| Crystal | Space group | Method | Debye temperature (elastic) [K] |
|---|---|---|---|
| ZrNiCuAl | P-3m1 | EAM (force field) | 263.4 |
| intermetallic Zn3Sn | R-3m | PBEsol | 201.0 |
| InSiO3 | P-31m | LDA | 483.6 |
| beryllium magnesium selenide Be2Mg3Se5 | R3m | PBEsol | 273.6 |